* dissociative electron capture by gaseous ZnCl(NH$_2$) to give Zn(NH$_2$)⁻ and atomic chlorine: PBE0-D3(BJ)//ωB97X-D3(BJ) (remark: not checked against measurements) 0 K thermochemical threshold energy 3.40 eV
* clean Si(100) p(2×2) with asymmetric dimers, etch step CCl4(g) → CCl (on 3 Si) + 3 Cl (each on 1 Si), with the surface's Si-Si parted (CCl4 breaking its C-Cl bond), lateral cell area of 1.18 nm²: r2SCAN+rVV10 (remark: not checked against measurements) activation barrier relative to the initial state 0.00 eV, energy of the transition state relative to the isolated reactants -0.54 eV, E$_a$,rev 5.69 eV, highest overall barrier between any state and a later state on the energy profile 0.00 eV
* reconstructed clean β-Ga$_2$O$_3$(010) surface after replacement of 0.7 O atoms per nm² with 2 Cl each, lateral cell area of 1.37 nm²: r2SCAN+rVV10 (remark: a rebuilt layer, which a real surface needn't reach; from a provisional projection) ICOHP(Cl-Ga), mean for added Cl bonded to 2 Ga -4.32 eV, mean Cl-Ga bond order (ICOBI) for added Cl bonded to 2 Ga 0.56
* Rh2Ge [Pnma], r2SCAN structure, axes b < a < c: DFT-PBEsol average carrier speed at the Fermi level 2.53 ×10⁵ m/s